{"compound": "Ni2SrTeO6", "space_group": "R3, rhombohedral", "system": "calculated at 300 K", "method": "r²SCAN+U", "frequency below which phonons contribute 50% of κL in 100 nm grains [1/cm]": 72, "frequency below which phonons contribute 90% of κL in 100 nm grains [1/cm]": 163}
{"compound": "HgCu2GeSe2S2", "space_group": "Fmm2, orthorhombic", "system": "calculated at 300 K", "method": "r2SCAN", "frequency below which phonons contribute 50% of κL in 100 nm grains [1/cm]": 44, "frequency below which phonons contribute 90% of κL in 100 nm grains [1/cm]": 102}
{"compound": "Zr5Te6", "space_group": "P-3m1, trigonal", "system": "calculated at 600 K", "method": "r²SCAN+rVV10", "frequency below which phonons contribute 50% of κL in 100 nm grains [1/cm]": 46, "frequency below which phonons contribute 90% of κL in 100 nm grains [1/cm]": 111}
{"compound": "PdCuO2", "space_group": "Pmna, orthorhombic", "system": "calculated at 300 K", "method": "r2SCAN", "frequency below which phonons contribute 50% of κL in 100 nm grains [1/cm]": 104, "frequency below which phonons contribute 90% of κL in 100 nm grains [1/cm]": 216}
{"compound": "AgAlTeSe", "space_group": "Cc", "system": "at 300 K", "method": "r²SCAN+rVV10", "frequency below which phonons contribute 50% of κL in 100 nm grains [1/cm]": 35, "frequency below which phonons contribute 90% of κL in 100 nm grains [1/cm]": 116}
{"compound": "CaSnV2O8", "space_group": "C2/m", "system": "at 600 K", "method": "r2SCAN", "frequency below which phonons contribute 50% of κL in 100 nm grains [1/cm]": 74, "frequency below which phonons contribute 90% of κL in 100 nm grains [1/cm]": 355}
{"compound": "GaBe2CuSe4", "space_group": "I-42m, tetragonal", "system": "calculated at 300 K", "method": "r2SCAN", "frequency below which phonons contribute 50% of κL in 100 nm grains [1/cm]": 70, "frequency below which phonons contribute 90% of κL in 100 nm grains [1/cm]": 157}
{"compound": "AlScBa2Te5", "space_group": "Cmc2_1, orthorhombic", "system": "calculated at 300 K", "method": "r²SCAN+rVV10", "frequency below which phonons contribute 50% of κL in 100 nm grains [1/cm]": 42, "frequency below which phonons contribute 90% of κL in 100 nm grains [1/cm]": 105}
{"compound": "RhPTe", "space_group": "P2_13, cubic", "system": "calculated at 600 K", "method": "r2SCAN", "frequency below which phonons contribute 50% of κL in 100 nm grains [1/cm]": 82, "frequency below which phonons contribute 90% of κL in 100 nm grains [1/cm]": 141}
{"compound": "Al2CaO4", "space_group": "P6_3, hexagonal", "system": "calculated at 300 K", "method": "r2SCAN", "frequency below which phonons contribute 50% of κL in 100 nm grains [1/cm]": 79, "frequency below which phonons contribute 90% of κL in 100 nm grains [1/cm]": 328}
{"compound": "NiLuO3", "space_group": "P2_1/c, monoclinic", "system": "calculated at 600 K", "method": "r²SCAN+U", "frequency below which phonons contribute 50% of κL in 100 nm grains [1/cm]": 72, "frequency below which phonons contribute 90% of κL in 100 nm grains [1/cm]": 289}
{"compound": "SnMn2S6", "space_group": "C2/m, monoclinic", "system": "calculated at 300 K", "method": "r²SCAN+rVV10", "frequency below which phonons contribute 50% of κL in 100 nm grains [1/cm]": 88, "frequency below which phonons contribute 90% of κL in 100 nm grains [1/cm]": 160}
{"compound": "VCr2InO6", "space_group": "R3, rhombohedral", "system": "calculated at 600 K", "method": "r²SCAN+U", "frequency below which phonons contribute 50% of κL in 100 nm grains [1/cm]": 90, "frequency below which phonons contribute 90% of κL in 100 nm grains [1/cm]": 268}
{"compound": "TiZrCuO5", "space_group": "P2_12_12_1, orthorhombic", "system": "calculated at 600 K", "method": "r2SCAN", "frequency below which phonons contribute 50% of κL in 100 nm grains [1/cm]": 76, "frequency below which phonons contribute 90% of κL in 100 nm grains [1/cm]": 455}
{"compound": "Ba3Te4O11", "space_group": "P-1", "system": "at 300 K", "method": "r2SCAN", "frequency below which phonons contribute 50% of κL in 100 nm grains [1/cm]": 29, "frequency below which phonons contribute 90% of κL in 100 nm grains [1/cm]": 177}
{"compound": "orthorhombic RuTe2", "system": "calculated at 300 K", "method": "r2SCAN", "frequency below which phonons contribute 50% of κL in 100 nm grains [1/cm]": 98, "frequency below which phonons contribute 90% of κL in 100 nm grains [1/cm]": 163}